crystal  system  theory  remark  final-state (screening) part of the Zn 2p3/2 shift (relative to the substrate's own line) [eV]
hydroxylated wurtzite ZnO(0001), with 5.6 bridging OH per nm²  surface Zn atom (bonded to 3 O, and to O of the adsorbate; 1.4 Å below the adsorbate-free surface's top heavy atom; one of 2 alike) beside intact adsorbed Mo(CO)6, coverage 0.92 per nm²  r2SCAN ΔSCF on r2SCAN+rVV10 geometries  its lab check passed, but had no case like this; the slab has an unscreened polarization field; a bond of the surface opens  0.04